Within r2SCAN, an Al-site vacancy next to a C-on-Al substitution in corundum (Al2O3) (charge +2, C1 but nearly C3 symmetry, local vibrational mode: the 2nd highest of 3) (remark: its lab check passed, but had no case like this; the ground state's spin is unsure; a nearby empty level may soften the modes too much) is found to have a Δω_harm (¹²C→¹³C at defect C) of -42.2 cm-1.